compound, space group, functional, result
copper mercury indium selenide CuHg2InSe4, "Cm, no. 8", r²SCAN, mass density 6.90 g cm⁻³; decomposition energy (negative if stable) 24 meV per atom; cohesive energy 2.55 eV atom⁻¹
intermetallic MnAl5 (11-26) surface, "R-3c, no. 167", r²SCAN, γ_surf 1.12 J/m²